the HfVP (0 0 1) surface (Pnma) (Hf-terminated, with P beneath) was studied in r²SCAN, where its surface formation energy equals 2.45 J/m². Within r2SCAN with HSE06 band edges, a H interstitial defect (Hᵢ) in ullmannite-type IrSbSe (P2₁3) is found to have a trap level E_t − E_v (+1/-1) of 1.48 eV and a trap depth E_c − E_t (+1/-1) of 0.42 eV.